DFT results

IrSi (Pnma), P trapped at a vacancy of Ir, P next to 5 Ir, one Si atom moved from its own site to a site of Ir; r2SCAN; vibrational energy ħω of P in the fixed host (lowest of three modes): 33 meV; vibrational energy ħω of P in the fixed host (middle of three modes): 50 meV; vibrational energy ħω of P in the fixed host (highest of three modes): 51 meV
Co (P63/mmc), interstitial P, ferromagnetic, most stable site, P next to 8 Co; RPBE; vibrational energy ħω of P in the fixed host (lowest of three modes): 41 meV; vibrational energy ħω of P in the fixed host (middle of three modes): 46 meV; vibrational energy ħω of P in the fixed host (highest of three modes): 61 meV